Calculated properties

Task: estimate the SevenNet-l3i5 (machine-learned potential) result for LaYGe2 in Amm2.
Answer: formation energy per atom -0.85 eV/atom

Q: What does PET-MAD-S 1.6 (machine-learned potential) give for CdMgSSe in No. 115?
A: The formation energy per atom is -1.18 eV/atom.

Q: What does DFT-r2SCAN give for PSc<sub>2</sub>Se in No. 123?
A: The formation energy per atom is -1.80 eV/atom.

Task: estimate the PET-OMat-S (machine-learned potential) result for Co<sub>2</sub>NiRu<sub>5</sub> in No. 139.
Answer: formation energy per atom 0.17 eV/atom

Q: What does DFT-PBEsol give for Zr3Pd4As4 in I-42m?
A: The formation energy per atom is -0.74 eV/atom.

Q: What does r2SCAN+SOC give for Ag<sub>2</sub>Au<sub>4</sub>La<sub>5</sub>Y in No. 107?
A: The formation energy per atom is -0.68 eV/atom.

Task: estimate the DFT-r2SCAN result for CNZr<sub>3</sub> in No. 155.
Answer: formation energy per atom -1.18 eV/atom

Q: What does TM give for AlCNSi in No. 156?
A: The formation energy per atom is -0.86 eV/atom.